First-principles data

compound; space group; case; functional; remark; result
HfZrO₄; Pc; N-on-O substitution, polar orthorhombic phase, Hf and Zr in alternate (001) planes, charge -1, on the O site with 2 Hf at 2.12 to 2.24 Å and 2 Zr at 2.15 to 2.26 Å, atom: Hf with 6 O at 2.05 to 2.25 Å and 1 N at 2.09 Å, 2.1 Å from the defect; r²SCAN ΔSCF; "such values missed their lab check, which had only other elements; the frozen core may make Hf's shifts 10 to 20% too large"; "ΔBE(Hf 4f) vs. defect-free bulk -0.55 eV; initial-state contribution to the Hf 4f core-level shift relative to the perfect crystal -0.45 eV; ΔE_B(Hf 4f) due to final-state effects (vs. the pristine host) -0.10 eV"
HfSiO₄ film on the Si(001) substrate; -; "Hf atom (bonded to 6 O at 1.97 to 2.68 Å; 3.1 Å into the amorphous HfSiO4 from the interface) in a stack"; PBEsol ΔSCF on HSE06 geometries; "atoms' shifts narrowly missed their lab check; one small model of the interface; the frozen core made Hf's shifts 21% too large in test molecules"; "Hf 4f XPS peak shift towards higher binding energy from the average position inside the amorphous HfSiO₄ -0.51 eV; initial-state ΔBE(Hf 4f) vs. mean line in the a-HfSiO₄ interior -0.31 eV; Hf 4f final-state shift vs. the mean BE inside the a-HfSiO₄ layer -0.20 eV"
monoclinic HfO2(010) between TiN(001) electrodes with 3.7 more O per nm²; -; "Hf atom (bonded to 6 O at 2.06 to 2.19 Å; 2.6 Å from the defect's centre; 2.9 Å into the monoclinic HfO2(010) from the electrode's outer plane) at interstitial H (2.2 Å into the monoclinic HfO2(010) from the electrode's outer plane) in a stack"; LAK ΔSCF on r²SCAN geometries; "atoms' shifts narrowly missed their lab check; one small model of the interface; a final state screened by an electron from the metal, up to 1 eV under the poorly screened one; the frozen core made Hf's shifts 21% too large in test molecules"; Hf 4f core-level shift relative to the same atom in the defect-free structure 0.35 eV
HfO2 on Ge(001); -; "Hf atom (bonded to 8 O at 2.10 to 2.38 Å; 5.0 Å into the amorphous HfO2 from the interface) in a stack"; r²SCAN ΔSCF on HSE06 geometries; "atoms' shifts narrowly missed their lab check; one small model of the interface; the frozen core made Hf's shifts 21% too large in test molecules"; Hf 4f XPS peak shift towards higher binding energy from the average position inside the amorphous HfO₂ 0.36 eV
monoclinic HfO2; P21/c; W on Hf's site next to interstitial O, charge 0, atom: Hf with 8 O at 2.05 to 2.34 Å, 2.2 Å from the defect; HSE06 ΔSCF on r²SCAN geometries; "such values missed their lab check, which had only other elements; the frozen core may make Hf's shifts 10 to 20% too large"; ΔBE(Hf 4f) vs. defect-free bulk 0.37 eV
amorphous HfO2 on amorphous SiO2; -; "Hf atom (bonded to 6 O at 1.97 to 2.63 Å; 5.0 Å into the amorphous HfO2 from the interface) in a stack"; r²SCAN ΔSCF on HSE06 geometries; "atoms' shifts narrowly missed their lab check; one small model of the interface; the frozen core made Hf's shifts 21% too large in test molecules"; Hf 4f XPS peak shift towards higher binding energy from the average position inside the amorphous HfO₂ -0.29 eV
amorphous HfO₂ film between (111)-oriented platinum electrodes; -; "Hf atom (bonded to 4 O at 1.94 to 2.14 Å and 1 Pt at 2.63 Å; 2.3 Å into the amorphous HfO2 from the electrode's outer plane) in a stack"; PBEsol ΔSCF on r²SCAN geometries; "atoms' shifts narrowly missed their lab check; one small model of the interface; the stack has a lower, rebuilt form; the shift's zero is unsure by a few tenths of an eV; the frozen core made Hf's shifts 21% too large in test molecules"; "E_B − ⟨E_B⟩ for Hf 4f (average taken in amorphous HfO₂, 3–5.5 Å from the metal) -0.54 eV; Hf 4f binding energy shift due to initial-state effects, relative to the mean over Hf atoms in the amorphous HfO₂ lying 3 to 5.5 Å from the metal -0.09 eV; final-state part of the Hf 4f CLS (vs. a-HfO₂ mean, 3–5.5 Å from the metal) -0.45 eV"
HfO₂ (amorphous) on MoS₂ (monolayer); -; "Hf atom (bonded to 5 O at 1.93 to 2.13 Å; 2.6 Å from the defect's centre; 2.2 Å into the amorphous HfO2 from the interface) at an O vacancy (charge +2; 2.1 Å into the amorphous HfO2 from the interface) in a stack"; PBEsol ΔSCF on HSE06+D3(BJ) geometries; "atoms' shifts narrowly missed their lab check; one small model of the interface; the frozen core made Hf's shifts 21% too large in test molecules"; "Hf 4f core-level shift relative to the same atom in the defect-free structure 0.43 eV; Hf 4f chemical shift due to initial-state effects, relative to the same atom in the defect-free system 0.34 eV; ΔE_B^final(Hf 4f), screening term only, vs. the same atom without the defect 0.09 eV"
amorphous HfO₂ on an amorphous InGaZn₄O₇ substrate; -; "Hf atom (bonded to 6 O at 2.00 to 2.17 Å; 5.7 Å into the amorphous HfO2 from the interface) in a stack"; HSE06 ΔSCF; "atoms' shifts narrowly missed their lab check; one small model of the interface; the frozen core made Hf's shifts 21% too large in test molecules"; Hf 4f XPS peak shift towards higher binding energy from the average position inside the amorphous HfO₂ 0.01 eV
orthorhombic Hf₀.₅Zr₀.₅O₂(100)/amorphous SiO₂ stack; -; "Hf atom (bonded to 6 O at 1.97 to 2.30 Å; 2.1 Å from the defect's centre; 4.0 Å into the orthorhombic Hf0.5Zr0.5O2 from the interface) at an O vacancy (charge 0; 5.7 Å into the orthorhombic Hf0.5Zr0.5O2 from the interface) in a stack"; PBEsol ΔSCF on HSE06 geometries; "atoms' shifts narrowly missed their lab check; one small model of the interface; the alloy is an ordered stand-in; the frozen core made Hf's shifts 21% too large in test molecules"; "Hf 4f core-level shift relative to the same atom in the defect-free structure -0.48 eV; Hf 4f chemical shift due to initial-state effects, relative to the same atom in the defect-free system -0.16 eV; ΔE_B^final(Hf 4f), screening term only, vs. the same atom without the defect -0.32 eV"
HfO₂/GaN(0001); -; "Hf atom (bonded to 3 O at 1.97 to 2.11 Å and 3 N at 2.24 to 2.31 Å; 0.5 Å into the amorphous HfO2 from the interface at the N face (000-1) of GaN) in a stack"; PBEsol ΔSCF on HSE06 geometries; "atoms' shifts narrowly missed their lab check; one small model of the interface; the frozen core made Hf's shifts 21% too large in test molecules"; "Hf 4f XPS peak shift towards higher binding energy from the average position inside the amorphous HfO₂ -0.26 eV; initial-state ΔBE(Hf 4f) vs. mean line in the a-HfO₂ interior -0.11 eV; Hf 4f final-state shift vs. the mean BE inside the a-HfO₂ layer -0.15 eV"
HfO2 on Si(001); -; "Hf atom (bonded to 5 O at 2.04 to 2.21 Å and 1 Si at 2.93 Å; 1.9 Å from the defect's centre; 2.5 Å into the amorphous HfO2 from the interface) at an O vacancy (charge 0; 0.9 Å into the amorphous HfO2 from the interface) in a stack"; r²SCAN ΔSCF on HSE06 geometries; "atoms' shifts narrowly missed their lab check; one small model of the interface; the frozen core made Hf's shifts 21% too large in test molecules"; Hf 4f core-level shift relative to the same atom in the defect-free structure -0.21 eV
amorphous HfO₂/amorphous SiO₂ stack sandwiched between TiN(001) electrodes with 1.7 additional oxygen atoms/nm²; -; "Hf atom (bonded to 6 O at 2.00 to 2.25 Å; bonded to the added O; 2.9 Å into the amorphous HfO2 from the electrode's outer plane) at interstitial O (2.0 Å into the amorphous HfO2 from the electrode's outer plane) in a stack"; PBEsol ΔSCF on r²SCAN geometries; "atoms' shifts narrowly missed their lab check; one small model of the interface; includes a wider rearrangement of the stack; atoms move off their sites; without the defect, a final state screened by an electron from the metal, up to 1 eV under the poorly screened one; the frozen core made Hf's shifts 21% too large in test molecules"; "Hf 4f core-level shift relative to the same atom in the defect-free structure 0.09 eV; Hf 4f chemical shift due to initial-state effects, relative to the same atom in the defect-free system -0.25 eV; ΔE_B^final(Hf 4f), screening term only, vs. the same atom without the defect 0.34 eV"
amorphous HfO2 on amorphous InGaZnO4; -; "Hf atom (bonded to 6 O at 1.98 to 2.43 Å and 1 F at 2.29 Å; bonded to the added F; 2.2 Å into the amorphous HfO2 from the interface) at an O vacancy with added 2 F (charge 0; 0.8 Å into the amorphous HfO2 from the interface) in a stack"; r²SCAN ΔSCF on HSE06 geometries; "atoms' shifts narrowly missed their lab check; one small model of the interface; includes a wider rearrangement of the stack; atoms move off their sites; the frozen core made Hf's shifts 21% too large in test molecules"; Hf 4f XPS peak shift toward higher binding energy from the average position inside the amorphous HfO₂ before the defect is introduced -0.14 eV
amorphous HfO₂ on an amorphous In₂O₃ substrate; -; "Hf atom (bonded to 6 O at 1.96 to 2.47 Å; 3.4 Å from the defect's centre; 1.0 Å into the amorphous HfO2 from the interface) at an O vacancy with added NH (charge +2; 1.3 Å into the amorphous In2O3 from the interface) in a stack"; HSE06 ΔSCF; "atoms' shifts narrowly missed their lab check; one small model of the interface; includes a wider rearrangement of the stack; the frozen core made Hf's shifts 21% too large in test molecules"; Hf 4f XPS peak shift toward higher binding energy from the average position inside the amorphous HfO₂ before the defect is introduced 0.16 eV
amorphous HfO₂ on an amorphous In₃GaZn₂O₈ substrate; -; "Hf atom (bonded to 6 O at 1.98 to 2.51 Å; 2.5 Å from the defect's centre; 2.5 Å into the amorphous HfO2 from the interface) at interstitial H (charge +1; 0.2 Å into the amorphous HfO2 from the interface) in a stack"; HSE06 ΔSCF; "atoms' shifts narrowly missed their lab check; one small model of the interface; the frozen core made Hf's shifts 21% too large in test molecules"; Hf 4f XPS peak shift toward higher binding energy from the average position inside the amorphous HfO₂ before the defect is introduced 0.68 eV